## Pt$_2$Co$_5$Cu intermetallic [Cmmm, No. 65]
GGA-PBEsol results
magnetic moment: 1.1 μB/atom